{"compound": "orthorhombic Zr2Cr2CN3", "space_group": "Imm2, no. 44", "system": "ferromagnetic", "method": "r2SCAN", "remark": "doubtful: it includes the strain energy of another functional's geometry", "formation energy from the elements [eV per atom]": -0.79}
{"compound": "monoclinic Hf2CoNi3Si4", "space_group": "Cm, no. 8", "system": "sheared by +1.5% between the [001] and [010] axes", "method": "r2SCAN", "⟨d_NN⟩ [angstrom]": 2.354, "shortest Ni–neighbor distance in the first coordination shell [angstrom]": 2.225, "d_max from Ni to its first coordination shell [angstrom]": 2.256}
{"compound": "monoclinic MnCo2Pt8", "space_group": "C2/m, no. 12", "system": "at the lattice parameters of MnCo2Ni8", "method": "r2SCAN", "D(E) averaged from about 0.4 eV below to about 0.4 eV above E_F [states/eV per atom]": 0.760, "spin polarization P close to the Fermi level [%]": 1.21, "largest local magnetic moment (spin contribution) [Bohr magnetons]": 2.986}
{"compound": "orthorhombic BeCd3Se2Te2", "space_group": "Pmm2, no. 25", "method": "rSCAN", "strong-absorption onset (α = 10 μm⁻¹) [eV]": 2.534, "reflectance R at λ = 589 nm [%]": 25.03, "refractive index at 589 nm": 2.985, "imaginary part of the refractive index at 589 nm": 0.217, "refractive index at 193 nm": 1.735, "imaginary part of the refractive index at 193 nm": 2.067}